With WC, we obtain for SrPd2In (R-3m) (remark: doubtful: it includes the strain energy of another functional's geometry) an energy of formation of -0.6 eV/atom.
Calculations on HfZr$_2$Co$_9$ (R-3m) with PBEsol yield a density of states within about 0.4 eV of the Fermi level of 1.496 states/eV per atom.
With rev-vdW-DF2, we obtain for Hf2VTe6 (C2/m) an energy of formation of -0.6 eV/atom.
With r2SCAN, we obtain for Mo$_4$Ru$_6$CoNi (Cm) ([001] axis strained uniaxially by +1.5%) a longest distance from Ru to its first shell of neighbours of 2.756 Å and a mean transverse strain of -0.471 %.
With HSE06, we obtain for RbNa$_2$ReO$_4$ (I-4) (remark: doubtful) a mean electron mass of 2.83 m_e.
With MS-B86bl, we obtain for Sr$_2$Ru$_2$CP$_2$ (C2/m) (remark: doubtful: it includes the strain energy of another functional's geometry) an energy of formation of -0.6 eV/atom.
With r2SCAN, we obtain for Cs$_2$BaTe$_2$ (Ibam) a calculated band gap of 2.4 eV.
Calculations on Cr$_3$Hf$_2$Ta$_3$C$_8$ (P2/m) with PBEsol yield a longitudinal speed of sound in a polycrystal of 6.811 km/s, a transverse speed of sound in a polycrystal of 4.066 km/s and an elastic Debye temperature of 615.6 K.